Calculated properties

DD-PBE0 + transition-state theory with r²SCAN prefactors gives H_i in a-In-W-O (In:W = 14:1) (sample #5, 156 atoms) (remark: a learned potential made the glass; the activation energy is too high, to judge by measurements on In-Ga-Zn oxides) an Arrhenius Ea of defect diffusivity D, charge +1, 100–400 °C of 1.40 eV and a log10 D0 (cm²/s), q = +1, 100–400 °C of -0.9. r²SCAN + transition-state theory predicts that missing oxygen atom in amorphous In-Ga-Zn oxide with In, Ga and Zn in the atomic ratio 10:1:1 (sample #1, 177 atoms) (remark: a learned potential made the glass; not checked against measurements; a lower path may be missing) has an Arrhenius Ea of defect diffusivity D, charge +2, 100–400 °C of 1.55 eV and a log10 D0 (cm²/s), q = +2, 100–400 °C of -0.9. HISS + transition-state theory with r²SCAN prefactors predicts that interstitial H in amorphous In2O3 (in cells of 150 atoms) (averaged over samples) (remark: a learned potential made the glass; the activation energy is too high, to judge by measurements on In-Ga-Zn oxides) has an Arrhenius Ea of defect diffusivity D, charge +1, 100–400 °C of 1.33 eV. r²SCAN + transition-state theory gives interstitial H in amorphous In-Ga-Sn-Zn oxide (In:Ga:Sn:Zn = 2:1:1:2) (145-atom sample no. 5) (remark: a learned potential made the glass; the activation energy is too high, to judge by measurements on In-Ga-Zn oxides) an Arrhenius Ea of defect diffusivity D, charge +1, 100–400 °C of 1.11 eV and a log10 D0 (cm²/s), q = +1, 100–400 °C of -1.7.